Calculated properties

At the PBEsol+DMFT level, CrY2N (R-3m) (+3% biaxial strain in the (0001) plane) shows a largest long-lived d-shell local moment in the paramagnetic state of 4.763 μB and an instantaneous d-shell moment (maximum over sites) of 4.792 μB. At the PBEsol+DMFT level, RhIrY2 (Fm-3m) shows a largest long-lived d-shell local moment in the paramagnetic state of 0.072 μB, an instantaneous d-shell moment (maximum over sites) of 1.182 μB and a quasiparticle mass enhancement of 1.077. At the PBEsol+DMFT level, Zn2Ni3W (P4/mmm) shows a largest long-lived d-shell local moment in the paramagnetic state of 0.059 μB, an instantaneous d-shell moment (maximum over sites) of 0.995 μB and a quasiparticle mass enhancement of 1.211. At the PBEsol+DMFT level, Zn6NbZr (P4/mmm) shows a largest long-lived d-shell local moment in the paramagnetic state of 0.212 μB, an instantaneous d-shell moment (maximum over sites) of 1.786 μB and a quasiparticle mass enhancement of 1.070. According to PBEsol+DMFT, LuTiSi (P4/nmm) has a largest long-lived d-shell local moment in the paramagnetic state of 0.287 μB, an instantaneous d-shell moment (maximum over sites) of 1.654 μB and a quasiparticle mass enhancement of 1.214. At the PBEsol+DMFT level, Ni3MnCo4B4 (Amm2) shows a largest long-lived d-shell local moment in the paramagnetic state of 2.732 μB and an instantaneous d-shell moment (maximum over sites) of 3.102 μB. At the PBEsol+DMFT level, LaNi2In2B (P4/mmm) shows a largest long-lived d-shell local moment in the paramagnetic state of 0.056 μB, an instantaneous d-shell moment (maximum over sites) of 1.011 μB and a quasiparticle mass enhancement of 1.121. At the PBEsol+DMFT level, NbTa2CN2 (Imm2) shows a largest long-lived d-shell local moment in the paramagnetic state of 0.052 μB, an instantaneous d-shell moment (maximum over sites) of 1.603 μB and a quasiparticle mass enhancement of 1.021. At the PBEsol+DMFT level, Al3CoMg2 (P6_3/mmc) shows a largest long-lived d-shell local moment in the paramagnetic state of 0.158 μB, an instantaneous d-shell moment (maximum over sites) of 1.333 μB and a quasiparticle mass enhancement of 1.188. According to PBEsol+DMFT, TaNbPt2S6Se2 (Cm) has a largest long-lived d-shell local moment in the paramagnetic state of 0.194 μB, an instantaneous d-shell moment (maximum over sites) of 1.677 μB and a quasiparticle mass enhancement of 1.053. According to PBEsol+DMFT, NbWTa2Si4 (Pmm2) has a largest long-lived d-shell local moment in the paramagnetic state of 0.078 μB, an instantaneous d-shell moment (maximum over sites) of 1.721 μB and a quasiparticle mass enhancement of 1.023. At the PBEsol+DMFT level, FeMnSe2 (P-4m2) (on the lattice of MnFeS2) shows a largest long-lived d-shell local moment in the paramagnetic state of 4.077 μB and an instantaneous d-shell moment (maximum over sites) of 4.205 μB. At the PBEsol+DMFT level, GaCo4Fe3 (P4/mmm) shows a largest long-lived d-shell local moment in the paramagnetic state of 2.510 μB and an instantaneous d-shell moment (maximum over sites) of 2.742 μB. According to PBEsol+DMFT, PdAu (P-6m2) has a largest long-lived d-shell local moment in the paramagnetic state of 0.046 μB, an instantaneous d-shell moment (maximum over sites) of 0.630 μB and a quasiparticle mass enhancement of 1.082. According to PBEsol+DMFT, Sn3Fe2Mn (Cmmm) has a largest long-lived d-shell local moment in the paramagnetic state of 2.900 μB and an instantaneous d-shell moment (maximum over sites) of 3.193 μB. At the PBEsol+DMFT level, ZnNiRuY2 (Imm2) (-1% biaxial strain in the (001) plane) shows a largest long-lived d-shell local moment in the paramagnetic state of 0.069 μB, an instantaneous d-shell moment (maximum over sites) of 1.443 μB and a quasiparticle mass enhancement of 1.121.